First-principles data

Formula & Space group & Functional & Remark & ΔH_f [eV per atom] \\
\hline
Mg2Zn2Se3Te & Cm, #8 & optPBE-vdW & doubtful: it includes the strain energy of another functional's geometry & -0.94 \\
CdGa3 & P4/mmm, #123 & DFT-PBEsol & - & 0.05 \\
Rh2CuAl5 & Pm, #6 & DFT-PBEsol & - & -0.55 \\
LaFe2In2B & P4/mmm, #123 & DFT-PBEsol & - & -0.18 \\
Sc2GeMoO8 & I-4, #82 & DFT-PBEsol & - & -2.63 \\
K2CaZrS4 & P2/m & DFT-r2SCAN & - & -1.93 \\
Ta3NbV2C6 & P4mm, #99 & optB88-vdW & - & -0.60 \\
Rb2NaInI3Cl & Pm, #6 & PET-MAD-S 1.6 (machine-learned potential) & - & -1.53 \\